Simulation summary

TaAlSr2O6 in P4/mmm, +0.5% strain applied along the [100] axis | DFT-PBEsol (remark: doubtful) | calculated band gap 1.1 eV
TlPbBr3 in Pm-3m | DFT-PBEsol | calculated band gap 1.4 eV
SrPb2Cl6 in I4/mmm, fixed Pb2CaCl6 cell | DFT (LDA) | calculated band gap 3.1 eV
L12 Ni3Pt in Pm-3m | MACE-MPA-0 (machine-learned potential) | energy of formation -0.1 eV/atom